G0W0 with the Bethe-Salpeter equation (from r2SCAN) run on wollastonite-1A (CaSiO3) finished: G0W0-BSE energy of the first direct exciton = 7.30 eV, calculated E_b of the optical-gap exciton = 0.94 eV
DFT-r2SCAN run on Li4Pt3Si [R32] finished: V/N = 14.2 Å³ per atom
DFT-r2SCAN run on Na4Mg(SCN)6 [P-31c] finished: crystallographic density D_x = 1.74 g/cc, E_hull (compound itself excluded from the hull) = 93 meV/atom, cohesion energy = 4.68 eV atom⁻¹
DFT-r2SCAN run on CePd2GaSi [P4/nmm] finished: bulk modulus B_0 = 117 GPa
DFT-HSE06 run on Gd3RuO7 [Cmc2_1] finished: formation energy from the elements = -2.79 eV atom⁻¹
DFT-r2SCAN run on Sr4LaO(BO3)3 [Cm] finished: crystallographic density D_x = 4.31 g/cc, E_hull (compound itself excluded from the hull) = 9 meV/atom, cohesion energy = 6.39 eV atom⁻¹
r2SCAN+U run on V3MoO6 [R3] finished: formation energy from the elements = -2.35 eV atom⁻¹
PBEsol+DMFT at 600 K with a fixed double counting run on Ti2V2Co [I4/mmm] finished: magnetic-ion contribution to the states at the poorer edge of the DMFT gap (0 if there is no gap or a wide band sets it) = 0.00 %
DFT-r2SCAN run on (10-12) Zr2PbC surface [P6_3/mmc] finished: WF = 3.30 eV
PBEsol+DMFT at 600 K with a fixed double counting, paramagnetic run on Y12Ni6Pb [Im-3] finished: paramagnetic DMFT band gap = 0.0 eV, DMFT mass renormalization = 1.10, DMFT-calculated electronic heat capacity coefficient per f.u. = 65.2 mJ/(mol K²), largest equal-time local moment ⟨m_z²⟩^(1/2) from dynamical mean-field theory (DMFT) = 1.00 Bohr magnetons, maximum single-axis long-lived local moment of the paramagnetic phase from DMFT = 0.00 Bohr magnetons
DFT-r2SCAN run on (001) MgSe2O5 surface [Pbcn] finished: E_surf = 0.31 J m-2
r2SCAN+U+rVV10 run on Cu2VO5 [P2_1/c] finished: largest atom-resolved magnetic moment = 0.65 Bohr magnetons, μ_0M = 0.00 T, ferromagnetic stabilization energy relative to the lowest competing magnetic order = -7.2 meV per magnetic atom
DFT-r2SCAN run on antiperovskite Ca3GeN finished: shear modulus μ = 43 GPa, Young's modulus E = 104 GPa
G0W0@r2SCAN (with r2SCAN's spin-orbit coupling added) run on berlinite-type GaPO4 finished: calculated min. direct gap (G0W0, incl. SOC) = 8.44 eV, smallest vertical gap minus band gap by single-shot GW including spin-orbit effects = 0.14 eV
r2SCAN+rVV10 run on half-Heusler ThNiSn finished: calculated energy gap = 0.42 eV
DFT-r2SCAN run on Y2SeS2 [Immm] finished: magnetic moment = 0.00 μB/atom